Simulation summary

A Br atom (bonded to Hf; one of 4 alike) of intact adsorbed HfBr4 on Si(100)-(2×1), with one OH and one H on each dimer, and every OH on the same side of the row (coverage 0.85 per nm²) was studied in r²SCAN on r²SCAN+rVV10 geometries, where its Br Bader charge (ground state) equals -0.58 e, its QTAIM charge of Br in the presence of the core hole, including the hole's charge equals 0.12 e, its extra electrons in the adsorbate's Bader volumes with the core hole relative to the ground state (overestimate of charge transfer) equals 0.11 and its range (max − min) of Br 3d5/2 shifts over like atoms in the initial-state approximation equals 0.59 eV.